formula & system & method & Bader charge of the Pt atom in charge state +1 [e] & Bader charge of the Pt atom in charge state -1 [e] & Bader charge of the Pt atom in charge state -2 [e] \\
\hline
3R-MoS$_{2}$ & platinum replacing molybdenum & r²SCAN+rVV10 & 0.24 & 0.24 & 0.24 \\